Simulation summary

crystal  space group  system  functional  remark  result  measured
CaNbSbO6  Cm  -  PBEsol  -  polycrystalline transverse sound velocity 3.169 km s⁻¹; Debye temperature derived from elastic moduli 438.5 K  -
Cu2Al2S3Te  C2  -  LDA  without LO-TO splitting  highest Γ-point phonon frequency 439 cm⁻¹  -
AlGaSe5  I-4  -  r2SCAN+D3(BJ)-ATM  -  cell volume per atom 24.5 Å3/atom  -
MgHg3O4  I4/mmm  -  PBEsol  -  bulk modulus K 124 GPa  -
ZrSn3S3Se5  P3m1  on the lattice of TiSn3S3Se5  rVV10  without LO-TO splitting  highest Γ-point phonon frequency 307 cm⁻¹  -
Co2Si  Fm-3m  (001) plane strained biaxially by -2%  PET-OMat-S (machine-learned potential)  -  E_strain 9.118 meV per atom; mean in-plane stress (negative in compression) -6.036 GPa  -
BaMg4GeSi2  P4/mmm  -  optB88-vdW  -  ΔH_f -0.32 eV atom⁻¹  -
CdHgZnS3  P3m1  -  PBEsol  without LO-TO splitting  highest Γ-point phonon frequency 321 cm⁻¹  -
epsilon1-Cu3Ge  Pmmn  (001) plane strained biaxially by +1.5%  r2SCAN  without LO-TO splitting  highest Γ-point phonon frequency 226 cm⁻¹  -
HfSn2S6  R-3  at a pressure of 2 GPa  HSE06+D3(BJ)  without LO-TO splitting  highest Γ-point phonon frequency 352 cm⁻¹  -
GdCoGe3  Fmm2  -  v2-sregTM  -  density of states within about 0.4 eV of the Fermi energy 0.368 states/eV per atom; DOS spin polarization near E_F -12.63 %; highest spin magnetic moment among all atomic sites 6.784 μ_B  -
SrLaCu2Sb2  P-3m1  -  PET-MAD-S 1.6 (machine-learned potential)  -  cell volume per atom 25.3 Å3/atom  -
Cr2Ni  Fmmm  -  r2SCAN+rVV10  -  density of states within about 0.2 eV of the Fermi energy 0.789 states/eV per atom; average Fermi velocity 3.517 10⁵ m/s  -
Cd3AsBr2Cl  Pm  at the lattice parameters of Cd3SbBr2Cl  PBEsol  without LO-TO splitting  highest Γ-point phonon frequency 236 cm⁻¹  -
Zr3GaN  Cmcm  -  PBEsol  -  ΔH_f -1.17 eV atom⁻¹  -
zinc-blende BP  F-43m  -1% biaxial strain in the (110) plane  BLYP  -  calculated band-gap energy 1.43 eV  unstrained BP (adamantine, F-43m): band gap 2.0 eV (300 K)
AuGaSe2  P42/m  +1% biaxial strain in the (110) plane  HSE06  -  cell volume per atom 34.4 Å3/atom  -
NaLuS2  R-3m  -1.5% biaxial strain in the (0001) plane  r2SCAN  -  lowest optical-branch frequency at the BZ center (negative for an imaginary mode) 126.0 cm⁻¹; orientationally averaged electronic relative permittivity ε_r,∞ 4.892; n_avg (long-wavelength limit, mean over directions) 2.212; optical birefringence (extraordinary minus ordinary) -0.280  -
TaWIr6  P4/mmm  -  r2SCAN  -  ΔH_f -0.52 eV atom⁻¹  -
Mg3Pt6CoNi2  C2/m  -  MACE-MPA-0 (machine-learned potential)  -  polycrystalline transverse sound velocity 2.316 km s⁻¹; Debye temperature derived from elastic moduli 316.3 K  -
Ta2VC  P63/mmc  at the lattice parameters of Ta2AlC  PBEsol  -  average distance from each atom to its closest neighbor 2.343 Å; mean distance between the vanadium site and the 12 closest atoms 2.937 Å  -
monoclinic NiP2  C2/c  +3% biaxial strain in the (010) plane, other dimensions held  r2SCAN  -  average distance from each atom to its closest neighbor 2.217 Å; distance from phosphorus to the closest atom in its first coordination shell 2.217 Å; longest P bond length in the first coordination shell 2.260 Å  -
TaRuIrAl  Pmmm  -  HSEsol  -  lowest optical-branch frequency at the BZ center (negative for an imaginary mode) 103.6 cm⁻¹  -
Rb2TeBr4I2  I4/m  -  PBEsol  -  calculated band-gap energy 1.66 eV  -